First-principles data

Crystal	Symmetry	Case	Functional	Remark	Formation energy per atom [eV atom⁻¹]
Mn-Ni-Sn compound MnNi6Sn	P4/mmm, #123	-	MS1	doubtful: it includes the strain energy of another functional's geometry	-0.2
La-Rh-Co-Bi compound La2Rh4CoBi3	P-4m2, #115	-	N12	-	-0.4
Re2Co3Zn	P-3m1	-	r²SCAN	-	0.1
Ni-Ag-Cu-Al compound NiAgCuAl5	P3m1, #156	-	HSE	doubtful: it includes the strain energy of another functional's geometry	-0.2
Fe2Ru9Pd	P4/mmm	-	GGA-PBEsol	-	0.2
Co-Ni-Cu compound CoNi12Cu3	P4/mmm, #123	-	HSE	-	0.0
CaBi2TiO6 (calcium bismuth titanium oxide)	R3, #146	-	SevenNet-l3i5 (machine-learned potential)	-	-2.1
ZrNi2P2 (zirconium nickel phosphide)	I4/mmm, #139	-	LDA	-	-1.0
Ag-Au-Zn compound Ag4Au5Zn	P2/m, #10	-	r2SCAN+rVV10	-	-0.1
PtNi2In4	R-3m	-	GGA-PBEsol	-	-0.2
bismuthyl chloride	-	ultrathin sheet	LDA	doubtful: it includes the strain energy of another functional's geometry	-1.5
LaZrPt2Ge2 (lanthanum zirconium platinum germanide)	P-3m1, #164	-	vdW-DF2	-	-0.9